| Crystal | Case | Theory | Remark | Binding energy (positive if bound) relative to 4 separate atoms of interstitial H 6.5 Å into the Si (Fermi level at the CBM of Si) [eV] |
|---|---|---|---|---|
| Si vacancy with added 4 H near the interface of HfO2/SiO2 on Si(001) | 3.0 Å into the Si from interface 1, the upper (001) face of Si against SiO2 | r2SCAN | one site in one model; not checked against measurements | 8.31 |